First-principles data

Calculations on a (10-10)-oriented slab of IrPt2 (~12 Å thick ({211} of the parent cubic lattice), outermost Pt replaced by Ni) with GGA-PBEsol yield a mean NN distance of 2.608 angstrom, a separation of the outermost nuclei along the surface normal of 10.49 angstrom and a first-neighbor distance from a substitutional site to the film's host atoms of 2.505 angstrom.